Simulation summary

## AgCuCrF6 [C2/c, #15]
r²SCAN+U results
average volume of silver atoms by Bader partitioning: 20.2 Å^3
average volume of copper atoms by Bader partitioning: 9.1 Å^3
average volume of chromium atoms by Bader partitioning: 7.5 Å^3
average volume of fluorine atoms by Bader partitioning: 14.2 Å^3

## NaSbSeS [R3m, #160]
r²SCAN results
electron DOS effective mass: 0.34 mₑ
effective density of states in the conduction band at room temperature: 4.9e+18 cm^-3
energy separation between the two lowest conduction bands: 1.13 eV
valence-band hole effective mass: 0.90 mₑ
valence band DOS mass: 5.7 mₑ
effective valence band density of states (300 K): 3.4e+20 cm^-3

## KLiSe2 [I-42d, #122]
r²SCAN+rVV10 results
spectral width of the indefinite-permittivity range: 1.82 eV
mean ε2 over 800–2500 nm (interband only, no Drude term): 0.17

## Ti4Rh5In [P4/mmm, #123]
r²SCAN results
product of resistivity and electron mean free path along the least favourable axis: 12.7 ×10⁻¹⁶ Ω m²

## NH4Fe(SO4)2·2H2O [P1, #1]
r²SCAN+U+rVV10 results
effective hole mass 3° away from the [1−1−1] direction: 4.4 mₑ
hole effective mass mh* at 25° from the (100) normal: 15 mₑ
effective hole mass 16° away from the [1−11] direction: 37 mₑ

## Ag4Ru6O19 [I23, #197]
r²SCAN results
main component Vzz of the EFG tensor at Ag: 5.65 ×10²¹ V/m²
ηQ(Ag): 0.00
main component Vzz of the EFG tensor at Ru: 6.16 ×10²¹ V/m²
ηQ(Ru): 0.41
absolute value of the nuclear quadrupole coupling constant of ruthenium: 68.6 MHz
position of the highest-frequency peak in the ruthenium NQR spectrum: 20.0 MHz

## Y2Pt2Au [P4/mbm, #127]
r²SCAN results
number of 4d electrons per yttrium atom in filled states: 2.0
EF-referenced center of mass of the occupied Y 4d partial DOS: -3.23 eV
number of 5d electrons per platinum atom in filled states: 9.1
EF-referenced center of mass of the occupied Pt 5d partial DOS: -3.48 eV
number of 5d electrons per gold atom in filled states: 9.7
EF-referenced center of mass of the occupied Au 5d partial DOS: -4.47 eV

## La3Ag8Zn3 [C2/m, #12]
r²SCAN results
ΔHf: -0.26 eV atom⁻¹

## BaPd4Al8 [I4/mmm, #139]
r²SCAN results
Ba 5d PDOS at EF (states/eV/Ba atom): 0.41
Pd 4d PDOS at EF (states/eV/Pd atom): 0.17
Al 3p PDOS at EF (states/eV/Al atom): 0.21

## UTaN2 [Pnma, #62]
r²SCAN results
U 6d PDOS at EF (states/eV/U atom): 0.13
U 5f PDOS at EF (states/eV/U atom): 1.10
Ta 5d PDOS at EF (states/eV/Ta atom): 0.33
N 2p PDOS at EF (states/eV/N atom): 0.054

## Sr2Pt4Al3Sn [P-4m2, #115], 119Sn nuclear gamma resonance (NGR) spectrum
r²SCAN results
tin isomer shift referenced to SnO2 or CaSnO3: 1.63 mm/s
Sn quadrupole splitting: 0.29 mm/s
main component Vzz of the EFG tensor at Sn: -3.53 ×10²¹ V/m²
ηQ(Sn): 0.00

## MoAlSi [P3_212, #153]
r²SCAN results
mean ε2 over 800–2500 nm (interband only, no Drude term): 14